DFT results

LDA run on ZnPdPtTi in I-4m2 finished: average DOS within approximately ±0.2 eV of the Fermi level = 0.702 states/eV per atom, average band velocity magnitude at EF = 1.660 10⁵ m/s
PET-OMAD-S (machine-learned potential) run on Mg5S3Se2 in Cm, (001) biaxial strain, ε = -2.4% finished: V/N = 23.5 A^3/atom
r²SCAN run on Ti3Ru3C2N4 in P3m1 finished: mass density = 7.249 g cm⁻³, ⟨dNN⟩ = 2.046 angstrom, a-axis lattice constant = 3.086 angstrom, lattice parameter c = 14.63 angstrom, Ru-site bond length averaged over the 6 nearest neighbours = 2.198 angstrom
SevenNet-l3i5 (machine-learned potential) run on Cd4HgSeTe4 in R3m (remark: without LO-TO splitting) finished: highest optical phonon frequency at Γ = 165 1/cm